First-principles data

bilayer of a-Al2O3 on top of a-In3GaZn2O8, added Al atom (bonded to 6 O at 1.84 to 2.23 Å; 6.5 Å into the amorphous In3GaZn2O8 from the interface) at Al on In's site with added H (charge +1; 6.9 Å into the amorphous In3GaZn2O8 from the interface) in a stack by HSE06 ΔSCF (remark: atoms' shifts narrowly missed their lab check; one small model of the interface; includes this model's interface dipole) => Al 2p photoelectron binding energy Eb (from the a-In3GaZn2O8 valence-band top, scale anchored to one experimental line) 72.08 eV